First-principles data

We ran r2SCAN meta-GGA on hexagonal YPt4Ga6 (P-6m2) and found that its minimum platinum–gallium bond distance d_min is 2.53 Å and its minimum yttrium–gallium bond distance d_min is 3.17 Å.